Computed values

[the study of a defect (r2SCAN+rVV10, against HSE06's band edges)] AgAu2TaTe4 (space group P-42c, no. 112), H_i defect: defect formation energy at mid-gap under the most favorable growth conditions = 1.25 eV